First-principles data

## MnP-type NiSi(010) / 4 atomic planes of bcc Ta(110) / bcc W(110) junction, listed from the bottom up, matched at 3:11:12 surface cells, strained by up to 0.9%, each crystal's close-packed rows turned from the last one's by 7° then 29°
r²SCAN results
remark: this method missed its lab check; an idealized interface; a lower structure may exist
work of adhesion (between the lower NiSi and the Ta): 4.19 J/m²
interfacial adhesion energy between the Ta and the upper W: 5.05 J/m^2

## bcc Mo(110) / Lu-terminated C15 Al2Lu(111) junction, listed from the bottom up, matched at 14:4 surface cells, strained by up to 2.9%, close-packed rows parallel
RPBE results
remark: the same calculation in r2SCAN missed its lab check; an idealized interface
Wad of the Mo/Al2Lu interface with Mo below: 2.48 J/m^2

## fcc Cu(001) / Al-terminated θ-CuAl2(001) junction, listed from the bottom up, matched at 29:5 surface cells, strained by up to 0.7%, each crystal's close-packed rows turned from the last one's by 3°
RPBE results
remark: the same calculation in r2SCAN missed its lab check; an idealized interface
Wad of the Cu/CuAl2 interface with Cu below: 1.88 J/m^2

## bcc-Mo(110)/rs-TaN(111)/bcc-Mo(110) with an Ta-terminated, 11-atomic-layer TaN film, listed from the bottom up, matched at 6:5:6 surface cells, strained by up to 0.9%, each crystal's close-packed rows turned from the last one's by 19° then 19°
RPBE results
remark: the same calculation in r2SCAN missed its lab check; an idealized interface
work of adhesion between the TaN and the upper Mo: 4.58 J/m^2

## bcc Mo(110) / L12 Al3Li(111) junction, listed from the bottom up, matched at 12:3 surface cells, strained by up to 2.5%, close-packed rows parallel
RPBE results
remark: the same calculation in r2SCAN missed its lab check; an idealized interface
Wad of the Mo/Al3Li interface with Mo below: 3.10 J/m^2

## bcc Mo(110) / Pd3Si-terminated Fe2P-type Pd2Si(0001) junction, listed from the bottom up, matched at 21:4 surface cells, strained by up to 1.6%, each crystal's close-packed rows turned from the last one's by 14°
RPBE results
remark: the same calculation in r2SCAN missed its lab check; an idealized interface
Wad of the Mo/Pd2Si interface with Mo below: 2.84 J/m^2

## C40 VSi2(0001) / 4 atomic planes of hcp Ru(0001) / C40 VSi2(0001) junction, listed from the bottom up, matched at 1:3:1 surface cells, strained by up to 2.2%, close-packed rows parallel
PBEsol results
remark: the same calculation in r2SCAN missed its lab check; an idealized interface
work of adhesion Wad between the Ru layer and the top VSi2 layer: 5.25 J/m^2

## Mo(110)/Ir(111) bcc/fcc interface, the lowest in energy of 3 small samples, listed from the bottom up, matched at 14:15 surface cells, strained by up to 1.1%, each crystal's close-packed rows turned from the last one's by 11°, with about 25% of the atoms exchanged at random between the two interfacial planes
PBEsol results
remark: the same calculation in r2SCAN missed its lab check; the mixing is imposed, and needn't be stable
work of adhesion (WoA) at the bottom Mo/top Ir interface, incl. demixing energy: 5.78 J/m^2

## Ti-terminated rock-salt TiN(111) / MnP-type NiSi(010) junction, listed from the bottom up, matched at 15:4 surface cells, strained by up to 3%, each crystal's close-packed rows turned from the last one's by 6°
r²SCAN results
remark: this method missed its lab check; an idealized interface
work of adhesion between TiN (bottom) and NiSi (top): 4.16 J/m^2

## N-terminated rock-salt TaN(111) / C11b MoSi2(110) junction, listed from the bottom up, matched at 7:3 surface cells, strained by up to 2.6%, each crystal's close-packed rows turned from the last one's by 19°
RPBE results
remark: the same calculation in r2SCAN missed its lab check; an idealized interface
work of adhesion between TaN (bottom) and MoSi2 (top): 0.62 J/m^2

## bcc Mo(110) / Pnma Rh2Si(010) junction, listed from the bottom up, matched at 6:1 surface cells, strained by up to 2.4%, each crystal's close-packed rows turned from the last one's by 5°
r²SCAN results
remark: this method missed its lab check; an idealized interface
Wad of the Mo/Rh2Si interface with Mo below: 4.70 J/m^2

## the MnP-type NiSi(010) / 4 atomic planes of hcp Ti(0001) / MnP-type NiSi(010) junction, listed from the bottom up, matched at 1:4:1 surface cells, strained by up to 3.4%, each crystal's close-packed rows turned from the last one's by 13° then 13°
PBEsol results
remark: the same calculation in r2SCAN missed its lab check; an idealized interface; a layer is distorted or partly rebuilt
work of adhesion Wad between the Ti layer and the top NiSi layer: 4.71 J/m^2